Calculated properties

* Co₂NZn₂ (P4/mmm): PBEsol+SOC density of states within about 0.4 eV of the Fermi energy 0.682 states/eV per atom, maximum site-projected spin moment 0.613 μ_B, largest orbital moment magnitude on any atom 0.006 μ_B
* Au₂Ca₄P₄PdPt (Imm2): r2SCAN-L (remark: doubtful) density of states within about 0.4 eV of the Fermi energy 0.298 states/eV per atom
* Re₄S₄Se₃Te (R3m): vdW-DF3-opt1 density of states within about 0.4 eV of the Fermi energy 0.152 states/eV per atom, ΔE_mix vs. F-43m ReSTe and F-43m ReSSe 8.667 meV atom⁻¹
* C₆Nb₅V (P-3m1): LDA density of states within about 0.4 eV of the Fermi energy 0.413 states/eV per atom
* GeSnTe₃ (P-31m): LDA density of states within about 0.4 eV of the Fermi energy 0.326 states/eV per atom, GH 12.74 GPa, E_Hill 33.98 GPa, elastic stiffness constant C11 65.31 GPa, elastic stiffness constant C12 27.80 GPa, elastic stiffness constant C13 22.06 GPa
* AgCuZn₂ (Pmmn), on the lattice of PdCuZn2: HSE06 density of states within about 0.4 eV of the Fermi energy 0.220 states/eV per atom
* AlPb (P4/mmm): PBEsol (remark: doubtful) density of states within about 0.4 eV of the Fermi energy 0.532 states/eV per atom
* Co₄Ge₄LuSr (Cmmm): HSEsol density of states within about 0.4 eV of the Fermi energy 0.261 states/eV per atom, GH 88.51 GPa, E_Hill 216.7 GPa, highest Γ-point phonon frequency of the simulation cell 322.2 1/cm, ΔE_mix vs. I4/mmm LuCo₂Ge₂ and I4/mmm SrCo₂Ge₂ 26.97 meV atom⁻¹, ν_VRH 0.224